DFT results

Calculations on gaseous RhMeCl2 (name: dichloro(methyl)rhodium) with ωB97M-V without VV10//ωB97X-D3(BJ) (remark: not checked against measurements; a ground state's spin is unsure) yield a static electronic polarizability (α_xx + α_yy + α_zz)/3 of 12.5 Å^3.
With LAK on r2SCAN+rVV10 geometries, we obtain for 2H-stacked WSe2 (P63/mmc) in which tantalum substitutes for 3.12% of the tungsten atoms (impurity density 5.0×10²⁰ cm⁻³) (bulk layered crystal, periodic array of neutral dopants, at the undoped r2SCAN+rVV10 lattice, no spin-orbit coupling) (remark: the same calculation in HSE06 missed its lab check; the sampled k-points may miss some valleys) a Drude effective mass of the pure host with as many valence-band holes on a homogeneous negative background of 0.838 m_0 and an unscreened plasmon energy of the undoped host at matched hole density in a homogeneous neutralizing background of 0.910 eV.
Calculations on the aqueous conversion of [Ta(C3H7NO2)(OH)5] (octahedral, singlet, ligand bound by 1 carboxyl O, protonated at amine N) to [Ta(C3H6NO2)(OH)4] (octahedral, singlet, ligand bound by 1 amine N and 1 carboxyl O) (balanced by liquid water; ligand, in any protonation state: β-alaninate) with r2SCAN-D4/SMD//B3LYP-D4 with no outer waters (remark: not checked against measurements) yield a change in standard Gibbs free energy at 25 °C of -3.9 kJ mol⁻¹.
Calculations on Sn on B's site in zinc-blende BP (F-43m) with r2SCAN with HSE06 band edges (remark: a further charge may be stable; this method missed its lab check) yield a q_max (stable charge states) of 1 e and a lowest value of q among the stable charge states of 0.00 e.